Q: What does HSE06 hybrid DFT give for the (101) surface of Y5RuCu4 intermetallic (P4/mmm, No. 123) (10.0 Å film) (remark: doubtful: it includes the strain energy of another functional's geometry)?
A: The γ_surf is 1.4 J m-2.

Task: estimate the HSE06 hybrid DFT result for Rb2NiBr4Cl2(101) surface (I4/mmm, No. 139) (5.8 Å film).
Answer: calculated Eg^dir 1.531 eV

Q: What does PET-MAD-S 1.6 (machine-learned potential) give for V4TiNbGa4 intermetallic (P4/m, No. 83)?
A: The ΔHf is -0.3 eV/atom.

Task: estimate the MGGAC result for chlorine substituting for sulfur in WC-type HfS (P-6m2, No. 187) (1 in 18).
Answer: density of states N(E) averaged over approximately EF ± 0.4 eV 0.249 states/eV per atom

Q: What does DFT-LDA give for Cu8Al3 intermetallic (C2/m, No. 12) (remark: doubtful: it includes the strain energy of another functional's geometry)?
A: The ΔHf is -0.2 eV/atom.

Q: What does r2SCAN meta-GGA give for antimony substituting for germanium (site 3 of 4) in Ge7Si3 (I-4m2, No. 119) (1 in 21)?
A: The lattice parameter along the a axis is 3.976 Å, the c lattice constant is 28.17 Å, the average distance from the impurity site to the 4 nearest atoms is 2.628 Å and the ΔV_atom/V_atom is 1.640 %.

Task: estimate the HSE06 hybrid DFT result for the (010) surface of Co2PtNi3 (Amm2) (5.1 Å film) (remark: doubtful: the run may have ended in a false, metastable or unconverged electronic or spin state).
Answer: E_vac − EF 4.4 eV

Q: What does HSE06 hybrid DFT give for Sr2Pd4GeAs3 (C222, No. 21)?
A: The density of states N(E) averaged over approximately EF ± 0.4 eV is 0.413 states/eV per atom.